Calculated properties

[HSE06] O on N's site with added H near the interface of pseudomorphic Al0.25Ga0.75N on GaN(0001), 4.2 Å into the GaN from interface 1, the Ga face, (0001), of GaN against Al0.25Ga0.75N (remark: one site in one model; the passivant doesn't stay bonded at the defect; not checked against measurements): binding energy (positive if bound) relative to a free H atom (Fermi level at the VBM of GaN) = 2.61 eV, binding energy (positive if bound) relative to a free H atom (Fermi level at mid-gap of GaN) = 1.01 eV, binding energy (positive if bound) relative to a free H atom (Fermi level at the CBM of GaN) = 1.18 eV
[r2SCAN] oxygen vacancy with H added, close to the interface between Al2O3 and As-terminated GaAs(001), 1.8 Å into the amorphous Al2O3 from interface 1, the upper As-terminated (001) face of GaAs against Al2O3 (remark: one site in one model; not checked against measurements): binding energy (positive if bound) relative to a free H atom (charge -1 before and after) = 3.46 eV, binding energy (positive if bound) relative to a free H atom (Fermi level at the VBM of GaAs) = 2.40 eV, binding energy (positive if bound) relative to a free H atom (Fermi level at mid-gap of GaAs) = 2.65 eV, binding energy (positive if bound) relative to a free H atom (Fermi level at the CBM of GaAs) = 3.08 eV
[r2SCAN] O dangling bond (backed by one Si) with added H near the interface of SiO2 on Si(111), 4.2 Å into the amorphous SiO2 from interface 1 (remark: one site in one model; the defect moves or rebonds away from this site; its rebonding leaves an atom further out short of a bond; a lower structure may be missing; the same calculation in HSE06 missed its lab check): binding energy (positive if bound) relative to a free H atom (charge 0 before and after) = 2.64 eV, binding energy (positive if bound) relative to a free H atom (Fermi level at mid-gap of Si) = 2.64 eV, binding energy (positive if bound) relative to a free H atom (Fermi level at the CBM of Si) = 2.64 eV
[HSE06] O vacancy with added H near the amorphous SiO2/amorphous InGaZnO4 interface (model 2), 1.2 Å into the amorphous InGaZnO4 from interface 1 (remark: one site in one model; the defect moves or rebonds away from this site; a lower state of another sort isn't counted; an unsure charge correction; a lower structure may be missing; the passivant doesn't stay bonded at the defect; its depth differs with its charge; not checked against measurements): binding energy (positive if bound) relative to a free H atom (Fermi level at the VBM of amorphous InGaZnO4) = 5.15 eV, binding energy (positive if bound) relative to a free H atom (Fermi level at mid-gap of amorphous InGaZnO4) = 3.84 eV, binding energy (positive if bound) relative to a free H atom (Fermi level at the CBM of amorphous InGaZnO4) = 2.52 eV